The (001) surface plane of orthorhombic yttrium indate (d$_{slab}$ = 5.5 Å) was studied in SG4 (remark: doubtful: it includes the strain energy of another functional's geometry), where its surface formation energy equals 1.27 J m-2.